[HSE06 hybrid DFT] Ca2C3 (space group C2/m): calculated minimum direct band gap = 2.012 eV, hole effective mass (harmonic mean over directions) = 0.869 m_e
[GGA-PBEsol] orthorhombic BaAu2PbTe4 (space group I222) (remark: doubtful: it relaxed to a cell whose proportions differ from the given one's by over 8%; without LO-TO splitting): maximum zone-center phonon frequency (no LO-TO splitting) = 160 1/cm
[WC] monoclinic Cs2AgAuCd2Se4 (space group C2/m) (remark: doubtful: it includes the strain energy of another functional's geometry): alloy formation enthalpy from the Cmme parent compounds CsAuCdSe2 and CsAgCdSe2 = -2.447 meV per atom
[r2SCAN meta-GGA] hexagonal LaNiAs (space group P63/mmc): cell volume per atom = 21 Å^3/atom